First-principles data

[PET-MAD-S 1.6 (machine-learned potential)] monoclinic In2AlGaAs3Sb (Pm): G_VRH = 29.36 GPa, polycrystalline Young's modulus (Hill) = 75.09 GPa, highest Γ-point phonon frequency of the simulation cell = 328.7 cm-1, alloy formation enthalpy from the Pm parent compounds In2Ga2As3Sb and In2Al2As3Sb = -3.600 meV/atom, Hill-averaged Poisson ratio = 0.279, Vickers hardness (empirical model) = 4.433 GPa
[DFT-LDA] monoclinic AlGaAs2 (010) (Cm), 11.9 Å thin film: electron affinity χ = 4.13 eV
[GGA-PBEsol] monoclinic Ni3Al4 (110) (C2/m), 3.6 Å thin film: E_vac − EF = 4.36 eV
[PW91] cubic Cs2CdHgCl6 (Fm-3m): conduction-band effective mass = 0.19 m0
[r2SCAN meta-GGA] RuCoAl4 (R-3m), neutral Co-on-Al antisite (10-fold site), 24-atom cell, from the pure elements (remark: doubtful: it includes the strain energy of another functional's geometry): ΔEf = 1.09 eV
[PW91] monoclinic Zr4TiC5 (100) (C2/m), 19.0 Å thin film (remark: doubtful: it includes the strain energy of another functional's geometry): E_surf = 3.67 J/m2
[vdW-DF-cx] S (P3121), Se substituting for S, 1 in 27 (remark: doubtful: it includes the strain energy of another functional's geometry): substitution energy = 0.22 eV
[r2SCAN meta-GGA] Ge2PbC3 (P3m1): lattice parameter a = 3.395 Å, unit-cell edge length c = 8.669 Å
[GGA-PBE] rhombohedral Li2NbBiO6 (11-20) (R-3), 10.4 Å thin film: calculated smallest valence-to-conduction band gap at the same k-point = 1.059 eV
[PET-MAD-S 1.6 (machine-learned potential)] FeB-type lanthanum monosilicide, Al_Si, 1/16 substitution: substitution energy = 0.67 eV
[vdW-DF-cx] WMoS3Se (Cm), sheet, 3 layers (remark: doubtful): ionisation energy = 5.74 eV
[DFT-LDA] rhombohedral NaH6TeO6F (R3), neutral H_i, pure-element reservoirs, 30-atom supercell (remark: doubtful: it includes the strain energy of another functional's geometry): ΔEf = -0.14 eV